DFT results

- Ca2Pt3CuAl4 (P-4m2): DFT (r2SCAN) maximum ρλ over the transport axes 27.9 ×10⁻¹⁶ Ω m²
- HgCdTe2 (R3m): r2SCAN+rVV10 VB1–VB2 splitting 0.00 eV
- HfNiGe2 (P4/nmm): DFT (r2SCAN) average Hf Bader charge 1.62 e, average Ni Bader charge -0.35 e, average Ge Bader charge -0.63 e
- Cr3NiP4 (Pm): DFT (r2SCAN) C46 -13.9 GPa
- Ta3Cr (Immm): DFT (r2SCAN) optical absorption per unit volume of a small spherical particle in water between 400 and 700 nm 12 μm²/μm³, optical absorption per unit volume of a small spherical particle in water between 700 and 1350 nm 4.8 μm²/μm³
- Mg3CuAg2In3 (P-62m): DFT (r2SCAN) density of electronic states at ε_F 0.29 per eV per atom
- BaAlSn (P-6m2): DFT (r2SCAN) Sn 5p PDOS per atom integrated over occupied states 3.4, DOS-weighted average of E − E_F over occupied Sn 5p states -2.62 eV
- Zr2Rh5Sn (Pbam): DFT (r2SCAN) perceptual lightness L* 80, a* 0.00, yellowness (b*) 1, CIE 1976 a,b chroma 1
- Fe2Pd (Fd-3m): DFT (r2SCAN) incompressibility 173 GPa
- RbK3In2Br6 (C2/m): r2SCAN+rVV10 formation energy -1.54 eV/atom
- ZrTaRu2 (Fm-3m): DFT (r2SCAN) density of states at the Fermi energy including spin-orbit interaction 0.73 per eV per atom, cohesive energy per atom with spin-orbit coupling (SOC) 6.85 eV/atom
- K2Sn2Si2O7 (P-3m1): r2SCAN shifted to the HSE06 gap direct absorption edge (α = 1 μm⁻¹) 4.09 eV, calculated absorption onset relative to the band gap 0.82 eV, direct absorption edge (α = 10 μm⁻¹) 4.14 eV, direct absorption coefficient at 589 nm 0.00 per μm, photovoltaic efficiency limit of a 0.5 μm film from direct optical transitions 0.0 %
- Ca6MgGa (I4/mmm): DFT (r2SCAN) formation energy -0.14 eV/atom
- Ag4Ni3Sb2O10 (C2/m): r2SCAN+U hole effective mass at 15° from the normal to the bc plane 0.89 mₑ, hole band mass in a direction inclined at 15° to [001] 2.4 mₑ, b-axis hole effective mass 3.9 mₑ
- Cs2SnTe4 (Pnma): r2SCAN+rVV10 Sn–Te nearest-neighbor distance 2.73 angstrom, Cs–Te nearest-neighbor distance 3.86 angstrom
- Sc4Bi2AsSe (P2/m): DFT (r2SCAN) calculated VBM–CBM gap 0.00 eV